DFT results

a-InGaZnO4 cooled at a rate of 3 × 10¹² K/s, Ga atom (bonded to 5 O; 3.49 Å from the defect) at an O vacancy holding one H (charge -1; as H on metal; the missing O was bonded to 3 In; nearest metals In at 1.9 Å, In at 1.9 Å, In at 2.0 Å, Zn at 2.9 Å and Ga at 3.5 Å) by DFT (r2SCAN) (remark: not checked against measurements; a learned potential made the glass; metals trap two of the electrons, and in HSE06 such forms are almost never as stable as charge +1; includes a lasting rearrangement of the glass; without the cell's charged background, about 0.2 eV higher per unit of positive charge; with the core hole its sign may differ) → initial-state gallium 1s core-electron binding energy minus its mean value in the film without defects 0.15 eV, initial-state chemical shift of the Ga 1s XPS binding energy from the same atom's defect-free value -0.08 eV